DFT results

cubic Pd<sub>3</sub>NiSi<sub>8</sub> (Pm-3m, cubic) by MS0 (remark: doubtful) → energy relative to the composition-weighted average of NiSi<sub>2</sub> and PdSi<sub>2</sub> in their Fm-3m forms 10.72 meV/atom
NiPdSi4 (P4/mmm) by PET-OMAD-S (machine-learned potential) (remark: doubtful: the cell and its end members may not have kept one structure) → energy relative to the composition-weighted average of NiSi<sub>2</sub> and PdSi<sub>2</sub> in their Fm-3m forms 12.31 meV/atom